With r²SCAN+rVV10, we obtain for hexagonal ZrB2 (10-11) on a tetragonal SnO2 (110) substrate (remark: this method failed a lab check: work of separation) a W_sep of 2.34 J m⁻². With r²SCAN+rVV10 with HSE06 band edges, we obtain for the cubic CoGa (110)/trigonal MgI2 (0001) interface (remark: this method failed a lab check: a barrier's change between two metals on one substrate) an n-type SBH of 1.88 eV and a p-type SBH of 2.26 eV. Calculations on Cmcm ZrSi2(010) on P63mc GaN(10-10) with r²SCAN+rVV10 yield a shortest nearest-neighbor distance across the interface of 1.82 Å and a potential step due to the interface dipole of 1.37 eV. With r²SCAN+rVV10, we obtain for L12 NbIr3 (110) on a tetragonal SnO2 (110) substrate (remark: this method failed a lab check: work of separation) a W_sep of 2.08 J m⁻². With r²SCAN+rVV10 with HSE06 band edges, we obtain for cubic Li2S (110) grown on tetragonal ZnGeAs2 (110) a valence band offset of Li2S with respect to ZnGeAs2 of -2.34 eV and a conduction band offset of Li2S with respect to ZnGeAs2 of 0.960 eV. With r²SCAN+rVV10 with HSE06 band edges, we obtain for cubic ZnS (110) grown on rock-salt NdN (100) (remark: 4f levels left out) a valence band offset of ZnS with respect to NdN of -1.34 eV and a conduction band offset of ZnS with respect to NdN of 1.57 eV. With r²SCAN+rVV10 with HSE06 band edges, we obtain for chalcopyrite AgAlTe2 (101) grown on rhombohedral LiCoO2 (0001) a valence band offset of AgAlTe2 with respect to LiCoO2 of 0.314 eV and a conduction band offset of AgAlTe2 with respect to LiCoO2 of -1.98 eV. Calculations on fcc Pt (110) on a B2 TiRe (110) substrate, lattice match 3 with r²SCAN+rVV10 yield a W_sep of 5.44 J m⁻², a shortest nearest-neighbor distance across the interface of 2.53 Å and a Φ(Pt) − Φ(TiRe) of 0.829 eV. With r²SCAN+rVV10, we obtain for hexagonal Ti5Si3 (10-10) on a cubic GaSb (110) substrate (remark: this method failed a lab check: work of separation) a W_sep of 2.27 J m⁻². With r²SCAN+rVV10, we obtain for Hf4Ta2AlC5 (space group P-3m1) a W_ad on Cu(111) (r²SCAN+rVV10) of 3.46 J m⁻². With r²SCAN+rVV10, we obtain for Fm-3m Ag(100) on Pm-3m KMgF3(100) (remark: this method failed a lab check: work of separation) a W_sep of 0.545 J m⁻². With r²SCAN+rVV10 with HSE06 band edges, we obtain for cubic SrCl2 (110) grown on chalcopyrite AgAlTe2 (101) a valence band offset of SrCl2 with respect to AgAlTe2 of -3.19 eV and a conduction band offset of SrCl2 with respect to AgAlTe2 of 1.50 eV.